First-principles data

Q: What does HSEsol+SOC give for tetragonal Sn2InZn2 (I4/mmm)?
A: The density of electronic states g(E) within roughly 0.2 eV on either side of the Fermi level is 0.331 states/eV per atom.

Q: What does PBEsol give for CoFe5 (Amm2) (on the lattice of CoNi5) (remark: doubtful)?
A: The density of electronic states g(E) within roughly 0.2 eV on either side of the Fermi level is 1.204 states/eV per atom, the spin polarization near E_F is 6.24 % and the highest spin moment of any atom is 1.285 μB.

Task: estimate the rSCAN result for hexagonal AlPd2 (P6_3/mmc).
Answer: density of electronic states g(E) within roughly 0.2 eV on either side of the Fermi level 0.265 states/eV per atom

Q: What does r²SCAN give for ZrTi2MoZn2 (Cmmm) (+1.5% uniaxial strain along [001])?
A: The density of electronic states g(E) within roughly 0.2 eV on either side of the Fermi level is 0.861 states/eV per atom, the strain-induced change in total energy is 1.140 meV atom⁻¹ and the uniaxial stress σ (positive in tension) is 1.379 GPa.